Computed values

gas-phase ion-pair formation e⁻ + InH3(NHMe2) → InH2(NHMe2)⁺ + H⁻ + e⁻ by r2SCAN-D4//ωB97X-D3(BJ) (remark: not checked against measurements) => thermochemical threshold at 0 K 7.93 eV
hydroxylated monoclinic HfO2(-111), with 2.3 terminal OH and 2.3 bridging OH per nm², reaction OH* + CF3COOH → O2CCF3* + H2O (surface group's replacement), 1.31 nm² cell by rev-vdW-DF2//r2SCAN+rVV10 (remark: not checked against measurements; a more strongly bound state lies off this path) => adsorption energy before reaction, E(adsorbed) − E(separated) -0.72 eV
formation of P(O)(OH)2(OGe(OH)3) and HCl from H3PO4 and GeCl(OH)3 in water, 1 M undissociated species in pure water, implicit solvent only by LC-ωPBE-D3(BJ)/SMD//B3LYP-D4 (remark: checked against only a few measurements) => reaction Gibbs energy Δ_rG at 25 °C 30.1 kJ/mol
gas-phase dissociative electron attachment e⁻ + Zn(OH)(acac) → Zn(OH)⁻ + acac, acac: acetylacetonato by PBE0-D3(BJ)//ωB97X-D3(BJ) (remark: not checked against measurements) => thermochemical threshold at 0 K 2.52 eV
gas-phase reaction Al(CH3CH(CH2)CH3)2(EtCp) → Al(CH3CH(CH2)CH3)(EtCp)(CH3) + CH3CHCH2 by transition-state theory on ωB97M(2)//PBE0-D3(BJ) with Lindemann falloff (remark: the same calculation in ωB97M-V missed its lab check on main-group rates; a bond opens before this saddle, over an unknown barrier) => log10 of an upper bound on the rate constant in s⁻¹ at 300 °C, in 100 Pa of N2 -4.2
3C-SiC, tantalum atom occupying a silicon lattice site (TaSi), defects of charge +1, ignoring scattering from mobile carriers by PBEsol (partly with r2SCAN force constants) + T-matrix and Boltzmann transport (remark: the same calculation in r2SCAN missed its lab check on dopants that give free carriers; the defect's scattering is probably a little low; rough, as it's largely extrapolated to long waves; from a small supercell, whose images affect the defect strongly) => phononic thermal conductivity at 300 K with 1 × 10²¹ defects per cubic centimetre 42.6 W m-1 K-1
m-ZrO2, rhenium atom occupying a zirconium lattice site (ReZr), most favourable atomic arrangement for each defect charge by HSE06 (remark: the supercell may bias an open shell's anisotropy; not checked against measurements) => thermodynamic transition level ε(+2/+1) relative to the valence band maximum at a hydrostatic volumetric strain of -1.5% 2.004 eV, thermodynamic transition level ε(+2/+1) relative to the valence band maximum at a hydrostatic volumetric strain of +1.5% 2.036 eV, (+2/+1) charge transition level above the VBM at -2% biaxial strain in the (001) plane 2.173 eV, (+2/+1) charge transition level above the VBM at +2% biaxial strain in the (001) plane 1.951 eV, thermodynamic transition level ε(+2/+1) relative to the valence band maximum, uniaxial stress along [100] giving -1% strain 2.047 eV, thermodynamic transition level ε(+2/+1) relative to the valence band maximum, uniaxial stress along [100] giving +1% strain 1.973 eV
the gas-phase dissociative electron attachment e⁻ + TiCl2(OH) → TiCl2 + OH⁻ by B2GP-PLYP-D3(BJ)//ωB97X-D3(BJ) (remark: not checked against measurements) => thermochemical threshold at 0 K 3.22 eV
gas-phase reaction Ge(CF3)4 → Ge(CF3)3 + CF3 by ωB97M-V//PBE0-D3(BJ) => reaction enthalpy for bond cleavage at 298 K 306.5 kJ/mol, ΔG_rxn at 298 K and 1 bar 246 kJ/mol, ΔG_rxn at 500 K and 1 bar 203 kJ/mol, ΔG_rxn at 700 K and 1 bar 160 kJ/mol
polar orthorhombic (Pca21) HfO2 with Y on 6.25% of the cation sites, Gd on 6.25% of the cation sites and compensating vacancies on 3.12% of the O sites, stress-free, one quasi-random Hf28Y2Gd2O62 cell by r²SCAN (remark: not checked against measurements) => bulk modulus K (VRH) 206 GPa, arithmetic mean of the Voigt and Reuss shear moduli 94 GPa
Fe-doped, O-deficient tetragonal ZrO2 (P42/nmc) with Fe on 12.5% of cation sites and compensating vacancies on 3.12% of O sites, zero pressure, one Zr28Fe4O62 SQS by HSE06 (remark: not checked against measurements; the tetragonal cell is distorted, and is tetragonal only on average) => theoretical bandgap (counting any defect levels) 3.71 eV
a-Al2O3/a-Si3N4 stack, O atom (bonded to 3 Al at 1.80 to 1.87 Å; 4.6 Å into the amorphous Al2O3 from the interface) in a stack by HSE06 ΔSCF (remark: atoms' shifts narrowly missed their lab check; one small model of the interface) => O 1s BE shift (reference: mean peak position inside the amorphous Al2O3 film) -0.48 eV